Task: estimate the r2SCAN result for Pt5Pd (Cmmm).
Answer: longest distance from Pt to its first shell of neighbours 2.810 Å

Task: estimate the HSE06 result for AgInO5S (#15).
Answer: calculated smallest direct gap 3.538 eV